Relaxed structures from a DFT study of these cases:
- a regular Si-Si bond with added N near the interface of SiO2 on Si(001) (model 2)
- a regular Si-Si bond near the interface of SiO2 on Si(001) (model 2)

They can include metastable forms and reference structures, such as a clean host or a free molecule. Learned potentials proposed many of the starting structures, and made any amorphous part.

A periodic cell (H6NO84Si167, charge +1), relaxed in r2SCAN:
258
Lattice="12.1738 0 0 0 12.1738 0 0.0833 -0.0539 29.9199" pbc="T T T"
H 12.112 8.197 0.064
Si 9.056 6.959 0.222
Si 6.993 10.747 0.55
Si 4.103 5.271 0.683
O 7.842 7.938 0.692
Si 0.944 0.396 0.764
O 8.601 5.579 0.938
H 3.522 1.244 1.147
Si 10.05 3.013 1.089
O 3.887 6.823 1.086
Si 11.157 7.765 1.1
O 2.05 11.427 1.15
Si 4.909 1.773 1.23
Si 0.011 4.105 1.224
Si 10.905 11.641 1.228
O 2.993 9.117 1.912
Si 7.307 8.855 1.961
Si 6.143 0.068 2.225
Si 8.731 4.598 2.242
Si 1.135 2.333 2.27
Si 4.736 3.775 2.379
Si 3.546 7.668 2.44
Si 9.928 1.147 2.471
Si 12.054 6.078 2.471
Si 10.994 9.671 2.468
Si 2.513 10.583 2.47
Si 6.736 4.291 3.548
Si 5.589 8.023 3.539
Si 7.937 0.674 3.637
Si 9.033 9.21 3.631
Si 4.352 11.519 3.634
Si 2.95 3.018 3.679
Si 1.794 6.69 3.718
Si 10.272 5.472 3.83
Si 0.633 10.239 3.839
Si 11.653 1.818 3.862
Si 6.133 6.145 4.918
Si 3.679 1.189 4.991
Si 7.319 2.493 4.995
Si 4.943 9.744 5.043
Si 8.495 11.014 5.031
Si 2.394 4.851 5.063
Si 9.642 7.369 5.054
Si 0.05 12.125 5.138
Si 10.979 3.665 5.157
Si 1.226 8.449 5.182
Si 4.293 5.5 6.327
Si 1.893 0.586 6.431
Si 5.501 1.851 6.36
Si 9.118 3.055 6.436
Si 7.862 6.728 6.423
Si 11.502 7.91 6.447
Si 3.106 9.119 6.424
Si 6.713 10.392 6.431
Si 10.336 11.565 6.418
Si 0.616 4.287 6.497
Si 4.907 3.681 7.728
Si 6.111 0.048 7.77
Si 9.742 1.219 7.78
Si 1.249 2.42 7.79
Si 8.512 4.899 7.781
Si 12.147 6.112 7.831
Si 3.687 7.297 7.77
Si 7.286 8.557 7.79
Si 10.94 9.753 7.796
Si 2.486 10.948 7.794
Si 11.579 1.802 9.144
Si 3.09 3.053 9.107
Si 1.834 6.743 9.141
Si 9.113 9.153 9.149
Si 0.62 10.362 9.131
Si 4.3 11.601 9.139
Si 7.934 0.634 9.155
Si 6.704 4.285 9.155
Si 10.326 5.491 9.175
Si 5.476 7.944 9.161
Si 2.487 4.89 10.439
Si 12.19 -0.019 10.539
Si 3.681 1.235 10.508
Si 7.32 2.45 10.524
Si 10.956 3.634 10.489
Si 6.122 6.135 10.519
Si 9.733 7.35 10.514
Si 1.215 8.569 10.53
Si 4.867 9.785 10.514
Si 8.531 10.979 10.521
Si 0.667 4.241 11.754
Si 4.283 5.515 11.84
Si 1.869 0.585 11.884
Si 5.489 1.849 11.89
Si 9.148 3.046 11.896
Si 7.935 6.78 11.904
Si 11.54 7.961 11.89
Si 3.034 9.215 11.887
Si 6.686 10.421 11.864
Si 10.36 11.527 11.917
Si 0.039 6.056 13.069
Si 1.288 2.46 13.151
Si 4.928 3.714 13.218
Si 8.557 4.931 13.222
Si 3.673 7.364 13.162
Si 7.31 8.648 13.247
Si 6.02 0.011 13.28
Si 9.736 1.183 13.251
Si 10.943 9.729 13.391
Si 2.415 10.969 13.37
Si 1.808 6.745 14.422
Si 11.668 1.764 14.474
Si 3.102 3.071 14.531
Si 10.501 5.333 14.475
Si 5.475 8.01 14.531
Si 7.846 0.639 14.602
Si 6.749 4.357 14.6
Si 9.011 9.363 14.761
Si 0.582 10.357 14.804
Si 4.242 11.562 14.762
Si 2.521 4.985 15.746
N 10.4 6.571 15.709
Si 11.07 3.534 15.825
Si 7.401 2.523 15.897
Si 6.226 6.266 15.88
Si 3.666 1.327 16.004
Si 1.2 8.397 16.033
Si 12.163 0.136 16.061
Si 4.808 9.633 16.11
Si 9.092 7.529 16.21
Si 8.403 11.147 16.188
O 7.7 6.792 16.606
Si 11.585 7.092 16.846
Si 0.649 4.458 17.08
Si 4.157 6.067 17.088
Si 10.078 0.355 17.234
Si 5.57 2.043 17.236
Si 9.365 2.662 17.204
Si 3.225 8.269 17.342
Si 1.808 0.9 17.398
Si 6.659 10.069 17.53
O 12.198 5.888 17.738
O 10.217 7.828 17.696
O 5.372 3.445 18.043
H 2.233 11.932 18.246
O 5.959 0.959 18.376
Si 1.508 2.96 18.624
O 9.195 3.408 18.68
Si 4.287 4.425 18.735
O 3.068 8.579 18.948
O 10.395 10.118 18.877
Si 5.972 11.672 19.049
O 2.969 3.542 19.064
Si 10.115 8.596 19.212
Si 10.599 11.672 19.308
Si 7.03 8.545 19.404
O 6.278 7.091 19.465
O 4.5 11.357 19.647
O 8.627 8.287 19.694
O 12.147 11.919 19.753
O 0.611 2.919 19.967
O 4.881 4.941 20.142
O 11.272 8.1 20.171
Si 8.977 3.158 20.273
O 7.053 11.663 20.261
O 8.03 1.871 20.471
Si 3.013 8.323 20.552
H 6.49 9.279 20.566
O 9.659 11.961 20.598
Si 5.438 6.357 20.672
O 2.364 0.056 20.89
Si 8.189 0.356 21.008
O 10.389 2.82 20.971
O 8.291 4.416 21.027
O 4.185 7.316 21.043
O 1.567 7.738 20.957
Si 3.669 11.267 21.028
Si 0.773 12.125 21.161
Si 11.951 2.707 21.329
O 3.205 9.743 21.281
Si 12.204 7.687 21.44
O 11.743 6.173 21.707
O 0.183 1.254 21.899
O 6.389 5.982 21.926
O 0.529 10.854 22.085
O 4.633 11.705 22.237
Si 7.353 4.731 22.329
H 8.04 0.256 22.46
O 0.121 3.754 22.485
O 6.546 3.375 22.73
O 11.946 8.565 22.784
Si 12 5.246 22.999
Si 12.105 10.085 23.356
O 8.215 5.162 23.63
O 1.118 5.828 23.749
O 10.656 10.711 23.72
Si 4.578 -0.019 23.79
O 4.928 1.553 23.805
O 10.772 5.35 24.021
Si 6.093 2.62 24.1
O 3.084 11.816 24.32
Si 9.419 4.773 24.648
O 0.958 10.242 24.61
O 9.586 3.161 24.741
O 5.665 11.391 24.691
O 7.343 1.849 24.803
O 8.177 10.647 24.761
O 3.221 5.196 25.009
O 5.581 6.359 24.952
O 6.309 8.876 24.967
Si 9.71 11.077 24.988
O 5.489 3.743 25.082
O 9.673 0.52 25.199
Si 1.644 5.416 25.211
Si 2.289 10.848 25.343
Si 8.845 1.899 25.43
Si 6.713 10.385 25.374
Si 4.731 5.094 25.497
O 0.954 3.997 25.633
O 3.246 9.637 25.832
Si 6.024 7.596 25.893
O 9.195 5.44 26.105
O 1.291 6.641 26.212
O 10.308 10.153 26.172
O 2.869 2.389 26.552
O 7.356 7.229 26.73
O 1.948 11.664 26.69
O 0.394 1.574 26.828
Si 1.352 2.905 26.777
O 4.833 7.912 26.941
O 8.763 2.211 27.01
O 6.684 10.527 27.004
H 3.598 2.638 27.131
O 4.715 5.161 27.113
Si 8.259 6.016 27.295
Si 3.693 9 27.263
O 11.993 8.511 27.498
Si 0.838 0.204 27.612
Si 1.072 7.445 27.604
Si 11.075 9.866 27.557
O 7.289 4.801 27.775
O 11.906 11.227 27.863
O 2.401 8.315 27.953
O 5.395 2.922 28.084
O 1.171 3.689 28.163
Si 5.749 4.511 28.158
O 5.503 0.303 28.264
O 4.372 10.099 28.256
Si 5.807 10.872 28.354
O 9.237 0.15 28.502
Si 8.856 1.724 28.534
O 9.13 6.598 28.535
O 0.89 6.283 28.735
O 9.933 9.774 28.728
Si 5.846 1.685 29.044
O 1.318 0.663 29.1
O 7.438 1.856 29.293
Si 1.3 4.799 29.308
O 9.868 2.645 29.398
O 5.474 5.138 29.612
Si 9.353 11.083 29.576
O 2.864 4.763 29.783

A periodic cell (H6NO84Si167, net moment 1 μB), relaxed in r2SCAN:
258
Lattice="12.1738 0 0 0 12.1738 0 0.0833 -0.0539 29.9199" pbc="T T T"
H 12.122 8.191 0.052
Si 9.066 6.96 0.204
Si 7.021 10.756 0.539
Si 4.113 5.266 0.669
O 7.851 7.942 0.668
Si 0.937 0.414 0.806
O 8.605 5.582 0.918
H 3.524 1.246 1.121
Si 10.057 3.019 1.084
O 3.885 6.818 1.067
Si 11.164 7.766 1.088
O 2.047 11.432 1.145
Si 4.91 1.772 1.219
Si 0.021 4.107 1.213
Si 10.909 11.651 1.251
Si 7.315 8.854 1.942
O 2.989 9.113 1.891
Si 6.143 0.065 2.213
Si 8.733 4.603 2.228
Si 1.133 2.345 2.289
Si 4.737 3.772 2.369
Si 3.546 7.665 2.423
Si 9.918 1.159 2.472
Si 12.055 6.078 2.459
Si 10.994 9.665 2.463
Si 2.513 10.577 2.459
Si 6.738 4.29 3.535
Si 5.59 8.021 3.52
Si 7.927 0.676 3.632
Si 9.031 9.204 3.621
Si 4.351 11.513 3.622
Si 2.955 3.019 3.678
Si 1.796 6.686 3.703
Si 10.271 5.473 3.816
Si 0.634 10.234 3.83
Si 11.643 1.825 3.865
Si 6.129 6.141 4.904
Si 3.675 1.181 4.982
Si 7.309 2.494 4.989
Si 9.637 7.364 5.042
Si 4.942 9.738 5.031
Si 8.49 11.011 5.018
Si 2.391 4.85 5.055
Si 0.041 12.122 5.124
Si 10.97 3.669 5.152
Si 1.222 8.44 5.169
Si 4.291 5.493 6.317
Si 1.881 0.582 6.415
Si 5.49 1.849 6.354
Si 9.112 3.051 6.426
Si 7.858 6.72 6.409
Si 11.498 7.901 6.432
Si 3.102 9.104 6.408
Si 6.711 10.388 6.421
Si 10.331 11.559 6.404
Si 0.611 4.284 6.485
Si 4.889 3.673 7.727
Si 6.11 0.048 7.76
Si 9.741 1.214 7.767
Si 1.239 2.415 7.777
Si 8.505 4.89 7.77
Si 12.137 6.103 7.819
Si 3.681 7.284 7.758
Si 7.28 8.548 7.775
Si 10.928 9.743 7.777
Si 2.468 10.935 7.764
Si 7.94 0.632 9.147
Si 11.575 1.799 9.137
Si 3.063 3.049 9.111
Si 6.699 4.268 9.139
Si 1.824 6.73 9.125
Si 5.471 7.928 9.145
Si 9.106 9.138 9.133
Si 0.606 10.349 9.109
Si 4.279 11.59 9.097
Si 10.319 5.48 9.166
Si 3.664 1.209 10.478
Si 7.335 2.45 10.523
Si 10.945 3.628 10.49
Si 2.444 4.884 10.451
Si 6.12 6.111 10.498
Si 9.721 7.334 10.503
Si 1.196 8.552 10.505
Si 4.841 9.781 10.469
Si 8.522 10.966 10.499
Si 12.184 12.143 10.516
Si 5.49 1.796 11.838
Si 0.618 4.255 11.797
Si 4.276 5.489 11.805
Si 3.015 9.204 11.845
Si 6.657 10.405 11.813
Si 1.86 0.559 11.869
Si 9.154 3.07 11.925
Si 7.924 6.758 11.892
Si 11.53 7.943 11.875
Si 10.355 11.517 11.889
Si 1.269 2.433 13.133
Si 4.92 3.649 13.136
Si 12.144 6.071 13.141
Si 3.657 7.349 13.099
Si 9.725 1.165 13.229
Si 7.271 8.638 13.182
Si 6.021 -0.024 13.255
Si 8.575 4.966 13.283
Si 10.933 9.714 13.349
Si 2.409 10.936 13.358
Si 1.825 6.723 14.377
Si 11.646 1.745 14.46
Si 3.124 3.003 14.472
Si 6.71 4.286 14.524
Si 5.442 7.978 14.473
Si 7.85 0.587 14.585
Si 10.459 5.442 14.675
Si 8.99 9.291 14.657
Si 4.263 11.496 14.747
Si 0.576 10.304 14.784
Si 2.558 4.926 15.645
Si 11.053 3.515 15.823
Si 6.126 6.172 15.77
Si 7.401 2.489 15.854
Si 12.16 0.098 16.035
Si 3.682 1.27 15.967
N 10.358 6.602 16.02
Si 1.218 8.328 15.995
Si 4.856 9.57 16.119
Si 8.434 11.073 16.139
Si 8.933 7.567 16.255
O 7.591 6.634 16.438
Si 0.734 4.346 16.97
Si 11.691 7.065 17.045
Si 4.125 6 17.054
Si 10.091 0.29 17.233
Si 5.584 1.993 17.199
Si 9.359 2.609 17.186
Si 3.227 8.226 17.305
Si 1.832 0.804 17.362
Si 6.745 9.97 17.533
O 0.246 5.76 17.683
O 5.358 3.357 18.061
H 2.241 11.8 18.171
O 6.025 0.869 18.28
O 11.082 7.822 18.327
Si 1.534 2.867 18.545
O 9.147 3.364 18.652
Si 4.274 4.362 18.718
O 3.028 8.535 18.912
O 10.057 10.111 19.002
Si 6.014 11.608 19.012
O 2.957 3.479 19.08
Si 7.2 8.419 19.382
Si 10.232 8.58 19.445
Si 10.522 11.619 19.354
O 6.244 7.089 19.462
O 8.755 7.934 19.581
O 4.525 11.364 19.615
O 0.515 2.867 19.808
O 12.088 11.709 19.822
O 4.871 4.916 20.113
Si 8.928 3.17 20.248
O 7.058 11.664 20.256
O 7.941 1.921 20.5
Si 2.975 8.32 20.519
Si 5.397 6.345 20.647
H 6.838 9.209 20.581
O 9.65 12.107 20.636
O 2.338 0.024 20.809
O 11.079 8.613 20.808
Si 8.143 0.404 21.018
O 10.341 2.837 20.951
O 8.27 4.457 20.986
O 4.111 7.267 21.014
O 1.493 7.855 20.959
Si 3.665 11.268 20.976
Si 11.921 2.713 21.213
O 3.253 9.734 21.236
Si 0.759 12.085 21.166
Si 12.216 7.865 21.673
O 0.175 1.273 21.806
O 11.716 6.334 21.773
O 6.345 5.986 21.918
O 4.576 11.733 22.218
O 0.142 3.824 22.3
Si 7.357 4.768 22.302
O 0.641 10.921 22.253
H 7.969 0.29 22.468
O 6.585 3.403 22.741
Si 12.017 5.267 22.937
O 12.233 8.594 23.131
Si 12.205 10.168 23.528
O 8.251 5.208 23.585
O 1.155 5.784 23.706
Si 4.594 0.012 23.765
O 4.953 1.58 23.765
O 10.706 10.736 23.773
O 10.82 5.289 24.006
Si 6.114 2.639 24.092
O 3.13 11.897 24.393
Si 9.434 4.78 24.612
O 5.702 11.404 24.628
O 9.559 3.167 24.725
O 7.335 1.845 24.82
O 0.964 10.444 24.832
O 8.201 10.644 24.759
O 5.606 6.36 24.95
O 6.318 8.886 24.948
O 3.24 5.213 25.007
Si 9.725 11.09 25.011
O 5.503 3.749 25.084
O 9.671 0.532 25.223
Si 1.656 5.406 25.181
Si 6.724 10.397 25.345
Si 8.838 1.908 25.434
Si 4.748 5.101 25.494
Si 2.374 10.955 25.461
O 0.977 3.983 25.608
Si 6.049 7.606 25.878
O 3.312 9.698 25.864
O 9.212 5.455 26.072
O 1.286 6.629 26.183
O 10.302 10.171 26.209
O 2.917 2.442 26.544
O 7.386 7.249 26.711
O 0.451 1.563 26.814
Si 1.386 2.912 26.762
O 2.124 11.739 26.849
O 4.862 7.913 26.933
O 8.766 2.228 27.015
O 6.674 10.546 26.976
O 4.731 5.166 27.112
H 3.633 2.653 27.153
Si 8.283 6.028 27.269
Si 3.73 9.001 27.275
O 12.017 8.507 27.486
Si 1.091 7.437 27.576
Si 11.12 9.875 27.561
Si 0.896 0.229 27.656
O 7.307 4.819 27.757
O 11.989 11.217 27.84
O 2.425 8.302 27.922
O 5.431 2.926 28.077
O 1.169 3.693 28.145
Si 5.772 4.518 28.149
O 5.503 0.303 28.261
O 4.411 10.068 28.302
Si 5.829 10.875 28.35
O 9.279 0.157 28.493
Si 8.873 1.725 28.531
O 9.152 6.601 28.516
O 0.914 6.283 28.718
O 9.995 9.788 28.751
Si 5.861 1.683 29.04
O 1.283 0.731 29.151
O 7.455 1.828 29.295
Si 1.314 4.797 29.294
O 9.875 2.657 29.392
O 5.493 5.137 29.607
Si 9.389 11.096 29.579
O 2.881 4.75 29.759

A periodic cell (H6NO84Si167, net moment 1 μB), relaxed in r2SCAN:
258
Lattice="12.1738 0 0 0 12.1738 0 0.0833 -0.0539 29.9199" pbc="T T T"
H 12.102 8.187 0.051
Si 9.055 6.95 0.22
Si 6.997 10.743 0.55
Si 4.106 5.266 0.68
O 7.844 7.935 0.682
Si 0.947 0.393 0.763
O 8.594 5.57 0.927
H 3.522 1.243 1.127
Si 10.056 3.009 1.083
O 3.89 6.818 1.077
Si 11.157 7.756 1.097
O 2.053 11.421 1.138
Si 4.91 1.767 1.224
Si 0.016 4.099 1.22
Si 10.909 11.636 1.222
O 2.997 9.114 1.895
Si 7.31 8.848 1.958
Si 6.144 0.063 2.223
Si 8.735 4.592 2.237
Si 1.141 2.328 2.267
Si 4.74 3.768 2.373
Si 3.55 7.666 2.433
Si 9.929 1.143 2.462
Si 12.06 6.072 2.466
Si 10.995 9.666 2.461
Si 2.516 10.577 2.462
Si 6.741 4.284 3.541
Si 5.592 8.018 3.532
Si 7.94 0.669 3.63
Si 9.036 9.204 3.626
Si 4.352 11.514 3.629
Si 2.955 3.011 3.676
Si 1.801 6.686 3.712
Si 10.275 5.469 3.821
Si 0.637 10.233 3.83
Si 11.655 1.815 3.857
Si 6.136 6.139 4.908
Si 3.684 1.183 4.987
Si 7.321 2.488 4.988
Si 9.65 7.363 5.05
Si 4.947 9.738 5.036
Si 8.5 11.009 5.025
Si 2.4 4.847 5.056
Si 0.054 12.12 5.132
Si 10.98 3.662 5.152
Si 1.229 8.445 5.176
Si 4.299 5.496 6.32
Si 1.896 0.581 6.425
Si 5.506 1.845 6.357
Si 9.121 3.05 6.431
Si 7.868 6.721 6.412
Si 11.51 7.904 6.446
Si 3.11 9.114 6.418
Si 6.718 10.386 6.425
Si 10.341 11.559 6.414
Si 0.62 4.283 6.49
Si 4.911 3.677 7.723
Si 6.117 0.042 7.767
Si 9.745 1.215 7.772
Si 1.252 2.414 7.782
Si 8.517 4.895 7.773
Si 12.155 6.107 7.826
Si 3.692 7.292 7.763
Si 7.294 8.551 7.78
Si 10.947 9.749 7.79
Si 2.488 10.943 7.789
Si 11.581 1.798 9.136
Si 3.092 3.048 9.102
Si 6.708 4.281 9.148
Si 1.843 6.74 9.136
Si 9.119 9.147 9.142
Si 0.624 10.359 9.127
Si 4.303 11.596 9.134
Si 7.94 0.626 9.151
Si 10.331 5.487 9.167
Si 5.483 7.939 9.151
Si 2.492 4.885 10.435
Si 3.683 1.232 10.502
Si 7.323 2.445 10.517
Si 10.958 3.63 10.483
Si 6.127 6.131 10.51
Si 9.74 7.344 10.511
Si 1.221 8.563 10.524
Si 4.875 9.779 10.504
Si 8.536 10.972 10.517
Si 12.192 12.152 10.535
Si 0.669 4.236 11.75
Si 4.29 5.509 11.833
Si 1.87 0.58 11.878
Si 5.493 1.844 11.885
Si 9.152 3.043 11.89
Si 7.94 6.778 11.9
Si 11.548 7.958 11.886
Si 3.042 9.209 11.874
Si 6.692 10.416 11.858
Si 10.364 11.523 11.913
Si 1.291 2.454 13.146
Si 0.042 6.053 13.065
Si 9.736 1.179 13.243
Si 4.933 3.71 13.214
Si 8.563 4.929 13.213
Si 3.68 7.359 13.152
Si 7.317 8.645 13.245
Si 6.022 0.005 13.276
Si 10.949 9.723 13.381
Si 2.419 10.96 13.357
Si 1.814 6.742 14.416
Si 11.668 1.759 14.47
Si 3.107 3.067 14.527
Si 10.503 5.329 14.468
Si 5.479 8.005 14.525
Si 7.845 0.637 14.599
Si 6.755 4.356 14.594
Si 9.019 9.364 14.758
Si 0.589 10.353 14.793
Si 4.242 11.556 14.758
Si 2.521 4.98 15.74
N 10.398 6.565 15.705
Si 11.07 3.53 15.822
Si 7.4 2.522 15.892
Si 6.229 6.264 15.875
Si 3.668 1.321 15.998
Si 1.2 8.393 16.025
Si 12.163 0.127 16.056
Si 4.806 9.628 16.102
Si 9.09 7.528 16.198
Si 8.399 11.149 16.185
O 7.702 6.789 16.609
Si 11.588 7.087 16.837
Si 0.648 4.457 17.07
Si 4.157 6.062 17.079
Si 10.074 0.356 17.228
Si 5.57 2.039 17.23
Si 9.363 2.656 17.198
Si 3.224 8.262 17.331
Si 1.808 0.902 17.389
Si 6.66 10.062 17.521
O 12.197 5.885 17.736
O 10.224 7.821 17.697
O 5.364 3.432 18.052
H 2.237 11.946 18.252
O 5.963 0.955 18.374
Si 1.507 2.963 18.612
O 9.198 3.402 18.678
Si 4.285 4.424 18.729
O 3.067 8.578 18.941
O 10.404 10.117 18.874
Si 5.976 11.665 19.038
O 2.962 3.551 19.073
Si 10.121 8.594 19.201
Si 10.602 11.674 19.296
Si 7.038 8.545 19.394
O 6.29 7.088 19.463
O 4.504 11.355 19.645
O 8.635 8.289 19.696
O 12.149 11.916 19.752
O 0.605 2.916 19.957
O 4.883 4.94 20.138
O 11.276 8.105 20.171
Si 8.978 3.154 20.268
O 7.055 11.659 20.255
O 8.029 1.869 20.477
Si 3.017 8.32 20.542
H 6.495 9.272 20.56
O 9.664 11.96 20.592
Si 5.442 6.357 20.663
O 2.369 0.057 20.892
Si 8.192 0.349 21
O 10.387 2.819 20.976
O 8.291 4.413 21.023
O 4.192 7.318 21.037
O 1.573 7.732 20.957
Si 3.671 11.263 21.021
Si 0.776 12.126 21.156
Si 11.953 2.706 21.319
O 3.203 9.74 21.276
Si 12.209 7.688 21.433
O 11.742 6.175 21.705
O 0.187 1.255 21.896
O 6.389 5.98 21.923
O 0.536 10.858 22.087
O 4.635 11.696 22.235
Si 7.354 4.729 22.322
H 8.044 0.244 22.452
O 0.126 3.754 22.477
O 6.547 3.373 22.726
O 11.955 8.565 22.781
Si 12.002 5.244 22.992
Si 12.11 10.084 23.352
O 8.216 5.158 23.624
O 1.119 5.826 23.744
O 10.659 10.707 23.715
Si 4.581 -0.024 23.784
O 4.931 1.548 23.799
O 10.775 5.344 24.017
Si 6.095 2.617 24.095
O 3.087 11.815 24.318
Si 9.42 4.769 24.641
O 0.96 10.242 24.61
O 9.586 3.156 24.734
O 5.666 11.387 24.688
O 7.344 1.846 24.799
O 8.178 10.642 24.754
O 5.583 6.354 24.949
O 3.223 5.196 25.001
O 6.311 8.871 24.961
Si 9.711 11.072 24.982
O 5.488 3.738 25.076
O 9.673 0.515 25.192
Si 1.646 5.414 25.206
Si 2.293 10.846 25.341
Si 8.846 1.895 25.426
Si 6.715 10.38 25.37
Si 4.732 5.089 25.492
O 0.958 3.994 25.627
O 3.249 9.634 25.827
Si 6.027 7.592 25.889
O 9.195 5.436 26.099
O 1.295 6.64 26.206
O 10.307 10.147 26.165
O 2.877 2.394 26.543
O 7.359 7.225 26.724
O 1.956 11.662 26.689
O 0.402 1.571 26.818
Si 1.358 2.904 26.772
O 4.835 7.908 26.936
O 8.768 2.207 27.004
O 6.688 10.519 26.999
H 3.602 2.627 27.135
O 4.714 5.156 27.107
Si 8.26 6.011 27.291
Si 3.697 8.998 27.26
O 11.996 8.509 27.489
Si 0.841 0.202 27.609
Si 1.075 7.442 27.6
Si 11.076 9.863 27.552
O 7.286 4.795 27.762
O 11.908 11.224 27.848
O 2.403 8.314 27.947
O 5.394 2.916 28.077
O 1.174 3.687 28.156
Si 5.748 4.505 28.154
O 4.377 10.097 28.249
O 5.512 0.3 28.252
Si 5.815 10.869 28.354
O 9.236 0.145 28.494
Si 8.861 1.721 28.53
O 9.131 6.591 28.529
O 0.893 6.277 28.727
O 9.934 9.772 28.72
Si 5.849 1.68 29.041
O 1.319 0.661 29.094
O 7.441 1.859 29.283
Si 1.303 4.794 29.307
O 9.875 2.642 29.388
O 5.477 5.135 29.605
Si 9.356 11.08 29.575
O 2.87 4.76 29.769
